First-principles data

formula, system, theory, remark, result
the aqueous cleavage of the Ge-Sn bond of GeH2(OH)-SnH3 (a cluster model of GeSn) by HF, "3 further explicit waters, etchant at 1 mol/L, associative path", LC-ωPBE-D3(BJ)/SMD//B3LYP-D4, this method missed its lab check, Gibbs energy of activation at 25 °C taken as the largest increase from the reactants or any preceding minimum 125.3 kJ mol⁻¹; per-bond log10 TST rate (rate in s⁻¹) for 1 M etchant at T = 25 °C -9.2
aqueous reaction of H2O2 with GeH2F-GeH3 (a model cluster for germanium) that oxidizes the Ge–Ge bond, "3 additional explicit water molecules, 1 M etchant, single-step oxidation, alternative to the lowest pathway found", ωB97M-V/SMD//B3LYP-D4, this method missed its lab check; ωB97M-V's barriers for Ge and SiGe are far above those from measured etch rates, Gibbs energy of activation at 25 °C taken as the largest increase from the reactants or any preceding minimum 138.3 kJ mol⁻¹
scission by HF(aq) with CH3COOH(aq) of the Si–N bond in the Si(NHSiH3)2F-NHSiH3 cluster model of SiN_x, "with 3 extra water molecules treated explicitly, 1 mol L⁻¹ preassembled etchant, via an associative pathway", PBE0-D3(BJ)/SMD//B3LYP-D4, this method missed its lab check; ωB97M-V's Si-N barriers are far below those from measured etch rates, "Gibbs energy of activation at 25 °C taken as the largest increase from the reactants or any preceding minimum 47.9 kJ mol⁻¹; log₁₀(k_TST/s⁻¹) per bond (25 °C, [preassociated etchant] = 1 M) 4.4"
neutral Si–N hydrolysis of Si(OH)3-NH2 (Si3N4 cluster model) in water, "4 additional explicit water molecules, pure water, associative pathway, not the lowest one found", PBE0-D3(BJ)/SMD//B3LYP-D4, this method missed its lab check; ωB97M-V's Si-N barriers are far below those from measured etch rates, Gibbs energy of activation at 25 °C taken as the largest increase from the reactants or any preceding minimum 49.9 kJ mol⁻¹
"aqueous cleavage of the Si-O bond of Si(CH3)-O at a corner of the cage Si4O6, whose other corners bear H (a cluster model of a low-k organosilicate) by HF2⁻", "with 3 extra explicit water molecules and 1 M etchant, via an associative route", LC-ωPBE-D3(BJ)/SMD//B3LYP-D4, this method missed its lab check, Gibbs energy of activation at 25 °C taken as the largest increase from the reactants or any preceding minimum 54.4 kJ mol⁻¹; per-bond log10 TST rate (rate in s⁻¹) for 1 M etchant at T = 25 °C 3.3
HF-induced Si–H bond breaking in the SiGe model cluster Si(GeH3)(SiH3)(OH)–H in water, "with 3 extra explicit water molecules and 1 M etchant, via an associative route", ωB97M-V/SMD//B3LYP-D4, this method missed its lab check, "Gibbs energy of activation at 25 °C taken as the largest increase from the reactants or any preceding minimum 68.0 kJ mol⁻¹; per-bond log10 TST rate (rate in s⁻¹) for 1 M etchant at T = 25 °C 0.9; log_10 of the second-order transition-state theory rate constant per bond in M⁻¹ s⁻¹ (25 °C, dilute limit) 0.9"
the aqueous oxidation of the Ge-Si bond of Ge(SiH3)2F-SiH3 (a cluster model of SiGe) by HO2⁻, "3 further explicit waters, etchant at 1 mol/L, multistep oxidation", PBE0-D3(BJ)/SMD//B3LYP-D4, this method missed its lab check; ωB97M-V's barriers for Ge and SiGe are far above those from measured etch rates, Gibbs energy of activation at 25 °C taken as the largest increase from the reactants or any preceding minimum on or off the reaction path 35.4 kJ mol⁻¹; per-bond log10 TST rate (rate in s⁻¹) for 1 M etchant at T = 25 °C 6.6
"aqueous cleavage of the Si-O bond of Si(CH3)-O at a corner of the cage Si4O6, whose other corners bear H (a cluster model of a low-k organosilicate) by acid hydrolysis with H3O⁺", "3 additional explicit water molecules, 1 M etchant, associative pathway, not the lowest path found", LC-ωPBE-D3(BJ)/SMD//B3LYP-D4, "this method missed its lab check; probably too high, as the hydronium must stay beside the bond", Gibbs energy of activation at 25 °C taken as the largest increase from the reactants or any preceding minimum 86.1 kJ mol⁻¹